Simulation summary

Task: estimate the r²SCAN result for monoclinic BaTeO$_2$(SO$_4$) (P2$_1$/c, #14).
Answer: ΔE$_f$ -2.0 eV/atom

Task: estimate the r2SCAN+rVV10 result for monoclinic Al$_3$SbO$_6$ (P2$_1$/m, #11).
Answer: ΔE$_f$ -2.8 eV/atom

Q: What does r²SCAN give for monoclinic Nb$_2$Cu$_2$B (Cm, #8)?
A: The ΔE$_f$ is -0.3 eV/atom.

Q: What does r²SCAN give for CuGaS2 (I4/mcm)?
A: The ΔE$_f$ is -0.5 eV/atom.

Task: estimate the r²SCAN result for orthorhombic ZnNbN (Amm2, #38).
Answer: ΔE$_f$ -0.7 eV/atom

Task: estimate the r²SCAN result for orthorhombic NaTiHg (Pmm2, #25).
Answer: ΔE$_f$ -0.1 eV/atom

Q: What does r²SCAN give for Ti9N (R-3m)?
A: The ΔE$_f$ is -0.4 eV/atom.

Task: estimate the r²SCAN result for orthorhombic Ti$_2$Cr$_3$Ge$_4$ (Pnma, #62).
Answer: ΔE$_f$ -0.3 eV/atom

Q: What does HSE give for cubic Zn$_8$Se$_7$S (F$\bar{4}$3m, #216)?
A: The ΔE$_f$ is -0.9 eV/atom.

Task: estimate the r²SCAN result for monoclinic Zr$_2$RuO$_6$ (Pc, #7).
Answer: ΔE$_f$ -2.8 eV/atom

Task: estimate the r²SCAN result for tetragonal NiPd$_2$Zn (P4/mmm, #123).
Answer: ΔE$_f$ -0.3 eV/atom

Task: estimate the r²SCAN result for orthorhombic CaIr$_5$Si$_3$ (Pnma, #62).
Answer: ΔE$_f$ -0.8 eV/atom

Task: estimate the r²SCAN result for monoclinic Ta$_2$MoN$_5$ (C2, #5).
Answer: ΔE$_f$ -0.9 eV/atom

Q: What does r²SCAN give for tetragonal Sc$_5$Ir$_2$Bi (I4/mcm, #140)?
A: The ΔE$_f$ is -0.8 eV/atom.

Q: What does r²SCAN give for Ca3LaAlAs4 (Pbam)?
A: The ΔE$_f$ is -1.4 eV/atom.

Task: estimate the r²SCAN result for rhombohedral NaCrSe$_2$ (R$\bar{3}$m, #166).
Answer: ΔE$_f$ -1.1 eV/atom